Calculated properties

[HSE06] A15 V3Sb (remark: without LO-TO splitting): top zone-centre optical mode = 284 1/cm
[PBEsol] NaZn2GaO4 in No. 121, under biaxial strain of +2% in the (110) plane, other dimensions fixed (remark: without LO-TO splitting): top zone-centre optical mode = 607 1/cm
[HSE06] LiScSn2O6 in R3, +2.4% uniaxial strain along [0001], other dimensions held (remark: without LO-TO splitting): top zone-centre optical mode = 697 1/cm
[BEEF-vdW] HfPt2S4Se2 in No. 164 (remark: doubtful: it relaxed to a cell whose proportions differ from the given one's by over 8%; without LO-TO splitting): top zone-centre optical mode = 317 1/cm
[r²SCAN+D3(BJ)] H2AlBr5 in No. 1 (remark: without LO-TO splitting): top zone-centre optical mode = 2416 1/cm
[PBEsol] Al3N2As in No. 186 (remark: without LO-TO splitting): top zone-centre optical mode = 690 1/cm
[PBEsol] TiV2Co6Sn3 in No. 71, at 8 GPa (remark: without LO-TO splitting): top zone-centre optical mode = 287 1/cm
[HSE06] NbRhIr2 in No. 123, lattice fixed to that of NbRhCo2 (remark: without LO-TO splitting): top zone-centre optical mode = 299 1/cm
[HISS] NbP2 in C2/m (remark: without LO-TO splitting): top zone-centre optical mode = 481 1/cm
[vdW-DF2] VTiCN in No. 160, at 7.5 GPa (remark: without LO-TO splitting): top zone-centre optical mode = 682 1/cm
[WC] Sr2AlO4 in No. 139 (remark: without LO-TO splitting): top zone-centre optical mode = 675 1/cm
[MACE-MPA-0 (machine-learned potential)] Ti3Mo2 in No. 166, +2% biaxial strain parallel to (0001) (remark: without LO-TO splitting): top zone-centre optical mode = 215 1/cm